Compound & Symmetry & System & Theory & Maximum power factor divided by relaxation time at 300 K [×10¹⁰ W/(m K² s)] & Maximum power factor divided by relaxation time at 600 K [×10¹⁰ W/(m K² s)] & Maximum power factor divided by relaxation time at 900 K [×10¹⁰ W/(m K² s)] \\
\hline
ordered Ba₀.₅Ca₀.₅Te₂ & P4/nbm, no. 125 & p-type carriers & HSE06+SOC & 3.8 & 10 & 17 \\
InGa3N4 & Cm & electrons & HSE06+SOC & 1.7 & 4.6 & 8.2 \\
Bi₂CaBa₃O₉ & P-3m1, no. 164 & conduction electrons & HSE06+SOC & 2.1 & 5.7 & 10 \\
KAsF6 & R-3 & electrons & HSE06+SOC & 3.7 & 9.9 & 17 \\